Simulation summary

When In2Ga3As3Sb2 in R3m is calculated with MACE-MPA-0 (machine-learned potential), the cell volume per atom is 28.6 A^3/atom.